Computed values

Task: estimate the rev-vdW-DF2 result for a (001)-oriented film of VC (slab thickness of about 8 Å).
Answer: WF 4.57 eV

Q: What does r2SCAN give for the ordered RuGe$_{0.5}$Si$_{0.5}$(110) surface (P4/mmm) (8.3 Å slab)?
A: The WF is 4.82 eV.

Task: estimate the r²SCAN+rVV10 result for a sheet of NbWS2Te2 (Cm) (2 layers) (remark: doubtful).
Answer: WF 4.95 eV

Q: What does revPBE give for the NbIrSi(001) surface (Pnma) (3.6 Å slab)?
A: The WF is 3.95 eV.

Task: estimate the LDA result for an isolated sheet of HfSeTe (P3m1) (1 ML) (remark: doubtful).
Answer: WF 5.08 eV

Q: What does PBEsol give for an isolated sheet of C (remark: doubtful)?
A: The WF is 4.33 eV.

Task: estimate the revPBE result for the A15 Ta(001) surface (5.9 Å slab).
Answer: WF 3.50 eV
Experimentally, Ta (Im-3m) has a work function of 4.15 eV (single crystal, (001) face).

Task: estimate the PBE result for the (110) surface of Heusler FeCo2Ge (Fm-3m) (4.1 Å film).
Answer: WF 4.58 eV